Task: estimate the transition-state theory on r2SCAN+rVV10 result for the etch step (*Ge)(*GeH)Ge(OH)2 + H2O(g) → (*GeH)Ge(OH)3 + *GeH (H2O breaking the Ge-Ge back bond; once the site has reacted with 1 H2O) on (110) surface of germanium with every outermost atom terminated by a single hydrogen atom (1.36 nm² supercell) (remark: this method missed its lab check on barriers).
Answer: log10(r/s⁻¹) for barrier crossing per vacant site from the gas at 1 Torr and 25 °C -8.1, log10(r/s⁻¹) for barrier crossing per vacant site from the gas at 1 Torr and 250 °C -3.4, log10(r/s⁻¹) for barrier crossing per vacant site from the gas at 1 Torr and 600 °C -0.7, log₁₀ of the surface reaction rate constant k (s⁻¹) from the adsorbed state at 25 °C -5.1, log₁₀ of the surface reaction rate constant k (s⁻¹) from the adsorbed state at 250 °C 2.6 and log₁₀ of the surface reaction rate constant k (s⁻¹) from the adsorbed state at 600 °C 6.8

Q: What does transition-state theory on RPBE//r2SCAN+rVV10 give for the reaction O-Zr(C5H5)(NMe2)2* + O3 → O-Zr(C5H5)(NMe2)(NMeCH2-OOOH)* (oxidant's insertion; following O-H* + ZrCp(NMe2)3 → O-Zr(C5H5)(NMe2)2* + HNMe2; the grafted Zr is bonded to one O of the surface) on α-cristobalite SiO2(101) with 4.9 single silanols per nm² (1.63 nm² cell) (remark: not checked against measurements; a higher saddle may lie on the way; a lower path may exist; one determinant describes ozone poorly)?
A: The log10(rate/s⁻¹) per free site from the gas at 1 Torr, 100 °C is 3.5, the log10(rate/s⁻¹) per free site from the gas at 1 Torr, 200 °C is 2.9, the log10(rate/s⁻¹) per free site from the gas at 1 Torr, 300 °C is 2.6 and the log10(rate/s⁻¹) per free site from the gas at 1 Torr, 400 °C is 2.4.

Q: What does transition-state theory on HSE06-D3(BJ)//r2SCAN+rVV10 give for the reaction Si-H* + SiH2Me2 → Si-SiHMe2* + H2 (ligand exchange on a hydrogen-ended surface) on Si(100)-2×1 slab with the dangling bond of every dimer atom saturated by one H (1.18 nm² surface cell) (remark: not checked against measurements)?
A: The log10(r/s⁻¹) per free site from the gas at 1 Torr and 100 °C is -22.7, the log10(r/s⁻¹) per free site from the gas at 1 Torr and 200 °C is -17.4, the log10(r/s⁻¹) per free site from the gas at 1 Torr and 300 °C is -13.9, the log10(r/s⁻¹) per free site from the gas at 1 Torr and 400 °C is -11.4, the log10 k for the surface reaction of the adsorbed reactant (k in s⁻¹, 100 °C) is -16.6 and the log10 k for the surface reaction of the adsorbed reactant (k in s⁻¹, 200 °C) is -10.4.